formula & space group & case & theory & remark & result \\
\hline
HfO₂ & Pca2₁ & Ta_Hf center & HSE06 & spin-orbit coupling matters here, and is left out; less sure for a partly filled d or f shell; the host's gap may be too narrow; this method missed its lab check & (0/+) thermodynamic transition level above the valence band edge 4.68 eV; (0/+) thermodynamic transition level below the conduction band edge 1.39 eV; (−/0) thermodynamic transition level above the valence band edge 5.16 eV; (−/0) thermodynamic transition level below the conduction band edge 0.91 eV; (3−/−) thermodynamic transition level above the valence band edge 5.32 eV; (3−/−) thermodynamic transition level below the conduction band edge 0.76 eV \\
hydroxylated α-cristobalite SiO₂(101) (single silanols, 4.9 OH/nm²) & - & F atom (bonded to W; accepting an H bond from O; one of 4 alike) of intact adsorbed WOF4, adsorbed at an areal density of 0.61/nm² & HSE06 ΔSCF on r²SCAN+rVV10 geometries & not checked against measurements & F 1s BE shift (reference: F attached to W in WOF₄ vapor) -1.23 eV \\